Task: estimate the r2SCAN result for Ba3CaSi8 (space group R32).
Answer: ΔE_f -0.42 eV atom⁻¹

Task: estimate the r2SCAN result for Li₂N₂Zr (space group P3̄m1).
Answer: ΔE_f -1.31 eV atom⁻¹

Q: What does optB86b-vdW give for Ca₂N (space group R3̄m)?
A: The ΔE_f is -0.91 eV atom⁻¹.

Q: What does r2SCAN give for Al₃GaN₄ (space group Pm)?
A: The ΔE_f is -1.38 eV atom⁻¹.

Task: estimate the r2SCAN result for Mg2GeS4 (space group I-4).
Answer: ΔE_f -1.08 eV atom⁻¹

Task: estimate the r2SCAN result for Y2PtSi (space group Amm2).
Answer: ΔE_f -1.12 eV atom⁻¹

Q: What does r2SCAN give for CrB-type GeY?
A: The ΔE_f is -0.98 eV atom⁻¹.

Q: What does r2SCAN+U give for BaY2NiO5 (space group Immm)?
A: The ΔE_f is -3.13 eV atom⁻¹.